Computed values

compound, symmetry, theory, result
K2H4TeO6, C2/c, r²SCAN+rVV10, nearest-neighbour H–O distance 1.00 Å; nearest-neighbour Te–O distance 1.87 Å; nearest-neighbour K–O distance 2.71 Å
ytterbium chloride YbCl2, Pbca, r2SCAN, ytterbium electric field gradient (V_zz) 3.37 ×10²¹ V/m²; EFG asymmetry parameter η at the Yb site 0.52
K2HgGeBr6, R3, r²SCAN+rVV10 shifted to the HSE06 gap, static index of refraction (electronic only) 2.30; high-frequency dielectric constant 5.27; refractive index at a wavelength of 589 nm 4.09; Δn (long-wavelength limit) 0.026; Δn(589 nm) 0.426; direct-transition absorption onset at α = 1 × 10⁴ cm⁻¹ 2.11 eV
intermetallic CaInSn4, Cmmm, r2SCAN, Fermi-level density of states g(E_F) in the presence of SOC 0.49 per eV per atom
nickel iridium antimonide NiIrSb6, C2/m, r²SCAN+rVV10, 3d-projected local density of states at the Fermi level per eV per nickel atom 0.69; 5d-projected local density of states at the Fermi level per eV per iridium atom 0.37; 5s-projected local density of states at the Fermi level per eV per antimony atom 0.077; 5p-projected local density of states at the Fermi level per eV per antimony atom 0.24
Pb2P3O10, Cm, r2SCAN, optical reflectivity R at 450 nm 8 %; optical reflectivity R at 550 nm 7 %; optical reflectivity R at 633 nm 7 %; optical reflectivity R at 650 nm 7 %
MgMnCu4In2, P4/mmm, r2SCAN, n(Mn 3d) per atom summed over filled states 5.6; mean energy of the filled manganese 3d states measured from the Fermi level -3.34 eV; n(Cu 3d) per atom summed over filled states 9.8; mean energy of the filled copper 3d states measured from the Fermi level -3.46 eV; n(In 5s) per atom summed over filled states 1.4; mean energy of the filled indium 5s states measured from the Fermi level -6.57 eV
C12H7CuF5N, P-1, HSE06, calculated E_g 3.27 eV
intermetallic Zr3MoAl8, R3m, r2SCAN, ⟨q_Bader⟩(Zr) 1.03 e; ⟨q_Bader⟩(Mo) -0.48 e; ⟨q_Bader⟩(Al) -0.33 e
C12H16N4O6S, P2_1, r²SCAN+rVV10, n(N 2p) per atom summed over filled states 3.3; occupied N 2p band center relative to the valence band maximum -4.79 eV; n(S 3p) per atom summed over filled states 3.9; occupied S 3p band center relative to the valence band maximum -3.07 eV
RbAsBrF3, P-1, r²SCAN+SOC, r2SCAN gap with SOC 4.44 eV
TlAgF5, Immm, r2SCAN, volume 17.2 A^3/atom
CdCl2-type NiO2, -, r²SCAN+U+rVV10, electron band mass 0.94 m0
potassium barium rhenium nitride KBa2ReN4, P2_1, r2SCAN, bulk modulus divided by modulus of rigidity 2.84; speed of longitudinal sound waves 3.63 km s⁻¹; shear-wave speed c_s 1.78 km s⁻¹; average sound velocity 2.00 km s⁻¹; Debye temperature (Θ_D) 219 K; lower limit of lattice thermal conductivity 0.54 W/(m K)
strontium manganese oxide SrMn3O6, Cc, r²SCAN+U, calculated E_g 1.07 eV
intermetallic NiRuIr, Ama2, r2SCAN, "real part of the dielectric function at 633 nm -17; optical dielectric constant (imaginary part, 633 nm) 43"
intermetallic ScRh3Ga2, Cmmm, r2SCAN, σ_abs/V for a small spherical nanoparticle in water at λ = 400–700 nm 13 μm²/μm³; σ_abs/V for a small spherical nanoparticle in water at λ = 700–1350 nm 5.7 μm²/μm³
YTe, P63/mmc, r²SCAN+rVV10, "real part of the dielectric function at 633 nm -5.2; optical dielectric constant (imaginary part, 633 nm) 5.4"
Cu2MgSiS4, Pmn2_1, r2SCAN, m_e* (DOS) 0.29 m0; effective density of states in the conduction band at 300 K 3.9e+18 cm⁻³; E_CB2 − E_CB1 0.38 eV; hole effective mass 1.3 m0; effective hole mass for density of states calculations 1.6 m0; effective valence band density of states (300 K) 5.1e+19 cm⁻³
MgMnVF6, P42nm, HSE06, magnitude of the largest Mn magnetic moment within atomic spheres 4.26 μB; magnitude of the largest V magnetic moment within atomic spheres 2.28 μB
Ba2CaBi2CuF14, C2/c, r²SCAN+U, barium electric field gradient (V_zz) -8.19 ×10²¹ V/m²; EFG asymmetry parameter η at the Ba site 0.19; unsigned quadrupole coupling constant (QCC) of Ba 46.7 MHz; max. NQR freq. (Ba) 23.5 MHz; calcium electric field gradient (V_zz) -2.62 ×10²¹ V/m²; EFG asymmetry parameter η at the Ca site 0.37
zinc tin fluoride Zn3SnF8, Cm, r2SCAN, non-SOC r2SCAN band gap 4.14 eV
thallium molybdenum fluoride Tl2MoF5, C2/c, r²SCAN+U, mean-field transition temperature T_MF 17 K; Curie–Weiss temperature -15 K; magnon bandwidth W 2.9 meV; maximum magnon velocity 1.7 km s⁻¹; slowest spin-wave velocity v_sw 0.10 km s⁻¹
C11H8BrN3O, P-1, r²SCAN+rVV10, n(C 2p) per atom summed over filled states 2.6; occupied C 2p band center relative to the valence band maximum -5.09 eV; n(H 1s) per atom summed over filled states 0.7; occupied H 1s band center relative to the valence band maximum -6.06 eV; n(O 2p) per atom summed over filled states 4.6; occupied O 2p band center relative to the valence band maximum -3.21 eV